DFT results

Formula, Symmetry, Theory, Remark, Result
orthorhombic Rb2P5N, Fmmm, PBEsol+D3(BJ), doubtful: it includes the strain energy of another functional's geometry, mixing energy relative to RbN3 and RbP3 in the I4/mcm structure 12.10 meV/atom
tetragonal Al3Cu4W, I4/mmm, DFT-LDA, -, average volume per atom 12.7 Å3/atom
Li2MgGa, Fm-3m, r2SCAN meta-GGA, -, theoretical energy band gap 0.00 eV
LaNbSi3, P63/mmc, r2SCAN meta-GGA, -, density of states within about 0.2 eV of the Fermi energy 0.455 states/eV per atom